Compound & System & Functional & Remark & Bader partial charge of the reacting oxygen atom at the transition state [e] & Bader partial charge of the reacting hydrogen atom at the transition state [e] & Bader partial charge of the reacting hafnium atom at the transition state [e] & Bader partial charge of the reacting chlorine atom at the transition state [e] \\
\hline
α-cristobalite SiO2(101) with 4.9 single silanols per nm² & reaction Mg-O-H* + HfCl4 → Mg-O-HfCl3* + HCl (next cycle's ligand exchange; following O-H* + MgCp2 → O-Mg(C5H5)* + CpH and then O-Mg(C5H5)* + H2O → O-Mg(OH)* + CpH; the grafted Mg is bonded to two O and one OH of the surface), 1.63 nm² cell & r2SCAN+rVV10 & other bonds change too; the reference surface relaxed to a lower form & -1.31 & 0.36 & 2.44 & -0.40 \\